| Formula | Space group | Case | Functional | Remark | Result |
|---|---|---|---|---|---|
| bare cubic TaN(100), distorted | - | Zr atom (bonded to 4 Cl, and to N and 2 Ta of the surface) of intact adsorbed ZrCl4, coverage 0.65 per nm² | r2SCAN ΔSCF on r2SCAN+rVV10 geometries | its lab check passed, but had no case like this; the thin slab distorts; the surface is metastable, as it has a lower form; the slab is probably too thin, so it may be 0.4 eV off; its calibration, in a metal, may not carry over; less sure for a transition metal in a compound | Zr 3d5/2 core-level binding energy (CLBE, Fermi-level reference, aligned to one measured peak) 179.97 eV |
| hydroxylated m-HfO2(-111) surface with terminal OH, bridging OH and H2O coverages of 2.3, 2.3 and 2.3 nm⁻² | - | N atom (in C12H33HfN4; bonded to H, 2 C and Hf) of reacted Hf(NEtMe)4 (turned into C12H33HfN4 (with H from the slab, on Hf and O)), adsorption density 0.76 nm⁻² | HSE06 ΔSCF on r2SCAN+rVV10 geometries | its lab check passed, but had no case like this; other products may be lower | E_B(N 1s) (adsorbate-free surface E_vac = 0, calibrated to one experimental line) 404.72 eV |
| theta-alumina | C2/m | substitutional silicon impurity at the aluminum site complexed with a substitutional gallium impurity at the aluminum site (SiAl–GaAl), defect charge -1, C1 point symmetry | DFT (r2SCAN) | - | smallest bond length r(Si–O) at the defect centre 1.650 Å; total spin moment m_spin 0 μB |
| amorphous-phase In2O3 | - | O atom (neighbours In at 2.08 Å (which has 5 O), In at 2.17 Å (6 O), In at 2.20 Å (6 O), In at 2.58 Å (6 O)), quenched structure 5, no defects, broadening of 1 eV, energy axis shifted so the ZnO peak matches experiment | r2SCAN with a full core hole | such values missed their lab check; a learned potential made the glass | oxygen K-edge photoabsorption onset (defined by σ reaching 0.25 Mb) 531.32 eV; O K-edge absorption centroid position in the 528–548 eV window 537.83 eV; O K-edge XAS peak position (1st of 2 peaks) 533.5 eV; position of the 2nd of 2 oxygen K-edge absorption peaks 537.9 eV |